Calculated properties

| formula | system | method | remark | energy as two hydroxyls less that as the whole molecule [eV] |
|---|---|---|---|---|
| single H2O inserted as an intact molecule or an OH pair into an a-InGaZnO4 model cooled at 3 K/ps | at a site beside a void where it rests at charge 0 as two hydroxyls, with O bonded to Zn at 1.94 Å, Zn at 2.10 Å, In at 2.24 Å, and O bonded to Zn at 2.13 Å, In at 2.23 Å, In at 2.26 Å | r²SCAN | a learned potential made the glass; not checked against measurements, and a related check on crystals missed; one site in one model | -0.56 |